Calculated properties

formula & symmetry & method & remark & result \\
\hline
NbIn3S6 & I-4m2 & r²SCAN+rVV10 & - & formation energy from the elements -0.82 eV/atom \\
LiNiB & P21/c & r²SCAN & - & density 4.04 g/cc; atomisation energy per atom 4.50 eV/atom; DOS at E_F 0.26 per eV per atom \\
Al3BiTe6 & P-1 & r²SCAN+rVV10 & - & density 5.16 g/cc; decomposition energy (negative if stable) 112 meV atom⁻¹; atomisation energy per atom 3.23 eV/atom \\
Ba2CuO5B & I-42m & r²SCAN & - & volume 13.8 A^3/atom \\
CuLi3Te2 & P-4m2 & AFQMC on cohesion (against r²SCAN+rVV10) & - & cohesive energy correction ΔE_coh from AFQMC -0.04 eV/atom \\
CaBa3GeN4 & P21/c & r²SCAN & - & volume 19.4 A^3/atom \\
BaYGaTe4 & Pnma & r²SCAN & - & density 4.74 g/cc; atomisation energy per atom 3.92 eV/atom \\
Pb8O7S & Pm & HSE06 & - & theoretical VBM–CBM gap 1.70 eV \\
Gd2Sr2O5 & C2/m & r²SCAN & - & density 6.06 g/cc; decomposition energy (negative if stable) 52 meV atom⁻¹; atomisation energy per atom 6.21 eV/atom \\
Au5AgSe3 & C2/m & r²SCAN+rVV10 & - & density 11.14 g/cc; decomposition energy (negative if stable) 32 meV atom⁻¹; atomisation energy per atom 3.42 eV/atom; DOS at E_F 0.12 per eV per atom \\
MnSb2Se5 & P1 & r²SCAN+rVV10 & the magnetic order is undecided & maximum atomic magnetic moment μ_max 3.24 μ_B; spontaneous magnetization 0.17 T; unsigned degree of spin polarisation at E_F 95 %; energy of the lowest non-ferromagnetic order relative to the ferromagnetic state 0.0 meV per magnetic atom \\
EuNi3N3 & P63/mmc & the learned potential PET-OMATPES, at its own relaxed structure and not DFT's & - & MLIP-relaxed volume 11.33 A^3/atom; MLIP formation energy (MLIP-relaxed structures) -0.041 eV/atom; energy relative to competing phases from a machine-learning potential at its own optimized geometries 321 meV atom⁻¹ \\